Computed values

Crystal  Space group  Theory  Remark  Heat of formation [eV/atom]
stannite Cu2ZnGeS4  I-42m  hybrid DFT (HSE06)  -  -0.57
MnNaSe2  I-4m2  BEEF-vdW  -  -0.66
GeSn2  P3m1  PBEsol+SOC  doubtful: it includes the strain energy of another functional's geometry  0.06
ordered Ca3Mg0.5Cd1.5In  I4mm  optB86b-vdW  doubtful: it includes the strain energy of another functional's geometry  -0.39
AuPt2Ru  P4/mmm  DFT (r2SCAN)  -  0.04
F6PdSc  P-1  DFT (PBEsol)  -  -2.52
Y2ScAlN4  Pmmm  DFT (PBEsol)  -  -1.55
Heusler AlCu2Ti  -  DFT (LDA)  -  -0.34
Ga2InAsSb2  Imm2  DFT (PBEsol)  -  -0.13
GaV5  Cmmm  hybrid DFT (HSE06)  -  -0.20
HfSi6Ta2  C222  PET-OMat-S (machine-learned potential)  -  -0.45
AlFe3Ga2  P4/mmm  BEEF-vdW  -  -0.13
Hf2Ru  P-3m1  r²SCAN-L  -  -0.32
AsB6P3Sb2  P1  PET-MAD-S 1.6+D3(BJ) (machine-learned potential)  -  -0.11
NbPd2V  P4/mmm  DFT (r2SCAN)  -  -0.24
Co2InY2  Immm  PET-OMat-S (machine-learned potential)  -  -0.32
ordered PtSe1.5S0.5  P2/m  BEEF-vdW  doubtful: it relaxed to a cell whose proportions differ from the given one's by over 8%  -0.34
sodium bismuth disulfide  R-3m  WC  -  -0.55
Ga2NiRhSr  I-4m2  PET-OMat-S (machine-learned potential)  -  -0.52
Cd5La  P6/mmm  DFT (PBEsol)  -  -0.24
LaSF  P4/nmm  PBEsol+D3  doubtful: it includes the strain energy of another functional's geometry  -3.27
BiCuSr  P63/mmc  optB88-vdW  -  -0.59
As2CaLaPt2  P-3m1  DFT (r2SCAN)  -  -1.32
STi2  P63/mmc  DFT (LDA)  -  -1.18
BeCd3S3Te  R3m  DFT (PBEsol)  -  -0.59
RbSrMg4  F-43m  DFT (LDA)  -  0.05
Sn4Sr  I4/mmm  DFT (PBEsol)  -  -0.28
AlCaH6Na  F-43m  hybrid DFT (HSE06)  doubtful: it includes the strain energy of another functional's geometry  -0.30
Se5Ta2  Cmmm  r²SCAN+D3(BJ)-ATM  -  -0.46
Li2PbGeS4  I-42m  DFT (LDA)  doubtful: it includes the strain energy of another functional's geometry  -0.92
AlSb2O4Br  P4/mmm  DFT (r2SCAN)  -  -1.71
Pt2S6Zr  C2/m  DFT (r2SCAN)  doubtful: it includes the strain energy of another functional's geometry  -0.87